[r2SCAN] L21 VCo2Sn: density of states within about 0.2 eV of the Fermi level = 0.796 states/eV per atom, mean Fermi velocity = 1.760 10⁵ m/s, spin polarisation near the Fermi level = 99.99 %, largest spin moment on one atom = 1.195 μB
[PBEsol] Ca1 Sr3 (#221): density of states within about 0.2 eV of the Fermi level = 1.249 states/eV per atom, mean Fermi velocity = 2.814 10⁵ m/s
[PBEsol] rock-salt ZrC (Fm-3m), (001) surface, 11.8 Å film: density of states within about 0.2 eV of the Fermi level = 0.170 states/eV per atom
[PBEsol] Si4 V1 W1 (#65): density of states within about 0.2 eV of the Fermi level = 0.328 states/eV per atom
[LDA] ZrTe2 (zirconium(IV) telluride) (#164), two-dimensional crystal, thickness 1 layer: density of states within about 0.2 eV of the Fermi level = 0.354 states/eV per atom
[PBE] Mo1 Pt2, thin film exposing the (001) face, thickness ~12 Å, Pd replacing the outermost Pt atoms: density of states within about 0.2 eV of the Fermi level = 0.931 states/eV per atom
[PBEsol] Au1 Li1 Sn2(10-10) (#164), d_slab = 7.5 Å: density of states within about 0.2 eV of the Fermi level = 0.358 states/eV per atom
[PBE] WCoSi (Pnma), (100) surface, 9.0 Å film: density of states within about 0.2 eV of the Fermi level = 0.930 states/eV per atom
[r2SCAN] RuPt (P-6m2), (11-20) surface, 6.8 Å film: density of states within about 0.2 eV of the Fermi level = 1.428 states/eV per atom
[PBE] Cd1 Cu1 Ge1(010) (#46), d_slab = 6.3 Å: density of states within about 0.2 eV of the Fermi level = 0.357 states/eV per atom
[PBE] Mo1 N2 W1(11-20) (#194), d_slab = 5.6 Å: density of states within about 0.2 eV of the Fermi level = 0.524 states/eV per atom
[r2SCAN] fcc titanium: density of states within about 0.2 eV of the Fermi level = 1.560 states/eV per atom, mean Fermi velocity = 3.495 10⁵ m/s
[PBE] Ag1 Li1(10-10) (#166), d_slab = 5.9 Å: density of states within about 0.2 eV of the Fermi level = 0.384 states/eV per atom
[LDA (VWN)] Ru, (0001) film, about 11 Å thick, with Ir for the outermost Ru: density of states within about 0.2 eV of the Fermi level = 1.091 states/eV per atom
[LDA] hcp elemental cadmium(0001), d_slab = 10.6 Å (remark: doubtful: the k-mesh, or the interpolation on it, may be too coarse): density of states within about 0.2 eV of the Fermi level = 0.220 states/eV per atom
[PBE] CoNiGeSi (Pmm2), (110) surface, 4.5 Å film: density of states within about 0.2 eV of the Fermi level = 0.890 states/eV per atom
[PBE] Hf1 N2 Zr1 (#59): density of states within about 0.2 eV of the Fermi level = 0.259 states/eV per atom
[PBE+D3(BJ)] Hf2 S1 Se2 Te1 (#6) (remark: doubtful): density of states within about 0.2 eV of the Fermi level = 0.099 states/eV per atom
[LDA] Ca1 Mn1 Zn2(100) (#129), d_slab = 4.0 Å: density of states within about 0.2 eV of the Fermi level = 0.707 states/eV per atom, spin polarisation near the Fermi level = -43.49 %, largest spin moment on one atom = 3.316 μB
[PW91] rock-salt ZrN (Fm-3m): density of states within about 0.2 eV of the Fermi level = 0.327 states/eV per atom, mean Fermi velocity = 10.34 10⁵ m/s
[r2SCAN] Cu1 Mg2(010) (#70), d_slab = 8.9 Å (remark: doubtful): density of states within about 0.2 eV of the Fermi level = 0.381 states/eV per atom
[PBEsol] K (elemental potassium) (#229), (001) surface, d_slab = 10.4 Å (remark: doubtful): density of states within about 0.2 eV of the Fermi level = 1.043 states/eV per atom
[LDA] Cr1 N3 Ti2 (#139): density of states within about 0.2 eV of the Fermi level = 0.374 states/eV per atom, spin polarisation near the Fermi level = -7.04 %, largest spin moment on one atom = 2.130 μB
[SCAN] Si2 Sn1(110) (#139), d_slab = 7.1 Å (remark: doubtful: the k-mesh, or the interpolation on it, may be too coarse): density of states within about 0.2 eV of the Fermi level = 0.398 states/eV per atom